Computed values

Calculations on interstitial C near the nitrided SiO2/4H-SiC(11-20) interface (0.9 Å into the amorphous SiO2 from interface 2, bonded to 1 N at charge +2, bonded to 1 H + 1 O + 2 Si at charge -2) with HSE06 (remark: one site in one model; shallow levels aren't counted; the defect moves or rebonds away from this site) yield a favoured charge state with the Fermi energy at the 4H-SiC VBM of 1 e and an equilibrium defect charge with E_F aligned to the bottom of the conduction band of 4H-SiC of -1 e.